ordered SrAl0.5Ga0.5SiH in Pm, monoclinic / LDA (remark: doubtful: it includes the strain energy of another functional's geometry) / SrAlSiH–SrGaSiH mixing energy (P3m1 endmembers as reference): 1.910 meV per atom